ordered ZnSe0.5S0.25Te0.25 (Pm), neutral sulfur interstitial (S(i)), 32-atom host supercell; GGA-PBEsol; computed widest gap in the density of states around EF 1.060 eV; computed highest occupied to lowest unoccupied eigenvalue gap 1.060 eV
titanium(IV) bromide (C2/c); HSE; computed widest gap in the density of states around EF 2.670 eV; computed highest occupied to lowest unoccupied eigenvalue gap 2.670 eV
SnC (P63mc); r2SCANh; computed widest gap in the density of states around EF 1.603 eV; computed highest occupied to lowest unoccupied eigenvalue gap 1.603 eV
ordered ZrGe0.5Si0.5O4 (P-4m2), substitutional antimony impurity at the zirconium site (Sb(Zr)), 1/4 substitution; r²SCAN; computed widest gap in the density of states around EF 2.822 eV; computed highest occupied to lowest unoccupied eigenvalue gap 1.227 eV
GeHfO4 (P63mc), substitutional hydrogen impurity at the oxygen site (H(O)) (site 1 of 2), 1/24 substitution; HSE; computed widest gap in the density of states around EF 3.923 eV; computed highest occupied to lowest unoccupied eigenvalue gap 1.759 eV; net spin magnetization integrated over the cell 1 Bohr magnetons; largest atomic spin magnetic moment 0.382 Bohr magnetons
silicon(IV) oxide (C2), substitutional hydrogen impurity at the oxygen site (H(O)) (site 4 of 5), 1/16 substitution; HSE03; computed widest gap in the density of states around EF 4.117 eV; computed highest occupied to lowest unoccupied eigenvalue gap 1.678 eV; net spin magnetization integrated over the cell 1 Bohr magnetons; largest atomic spin magnetic moment 0.208 Bohr magnetons [experimental value: undoped SiO2 (quartz, P3121): band gap 9.0 eV (approximate)]
AlBNP (P3m1); r²SCAN; computed widest gap in the density of states around EF 0.790 eV; computed highest occupied to lowest unoccupied eigenvalue gap 0.790 eV
ordered InP0.75As0.25 (Amm2), neutral phosphorus on the arsenic site (P(As)), 32-atom host supercell; r2SCAN+rVV10; computed widest gap in the density of states around EF 0.824 eV; computed highest occupied to lowest unoccupied eigenvalue gap 0.824 eV